DFT results

According to HSE06, Hf2GaN [P63/mmc] has a computed electronic band gap of 0.00 eV.

At the r2SCANh level, MgUHf22O24N16 [Pm] shows a computed electronic band gap of 2.63 eV.

According to G0W0 with spin-orbit coupling, MgZn2In4Al3SnSbN12 [P1] has a computed electronic band gap of 2.19 eV.

At the HSE06 level, LaTa3W2MoS12 [P2_1/m] shows a computed electronic band gap of 1.33 eV.

At the r2SCAN+rVV10 level, KNaNi2Rh2AlSi3 [P4/nmm] shows a computed electronic band gap of 0.00 eV.

At the HSE06 level, Cd29In2Se24S8 [P-42m] shows a computed electronic band gap of 1.65 eV.

At the HSE06 level, Li2Sr4(O2)5 [P2_1/c] shows a computed electronic band gap of 5.19 eV.

According to HSE06, NaSr5GeSe5 [Cm] has a computed electronic band gap of 1.94 eV.

According to DD-r2SCANH with spin-orbit coupling, Cs4PdTe2Br2 [Cmmm] has a computed electronic band gap of 1.58 eV.

At the r2SCANh level, BiSbO3 [P2_1/c] shows a computed electronic band gap of 3.57 eV.

At the r2SCAN+rVV10 level, Li2Mg22N7F25 [Amm2] shows a computed electronic band gap of 4.18 eV.

According to HSE06, BiSbSe2S [P-6m2] has a computed electronic band gap of 0.92 eV.

At the HSE06 level, BaMg2Bi2 [P-3m1] shows a computed electronic band gap of 1.06 eV.

At the HSE06 level, LuAl(BO3)2 [R-3] shows a computed electronic band gap of 7.75 eV.

At the PBEsol level, YNb3O6 [Cm] shows a computed electronic band gap of 1.44 eV.

According to HSE06, Lu2GaAlO6 [P21/c] has a computed electronic band gap of 6.70 eV.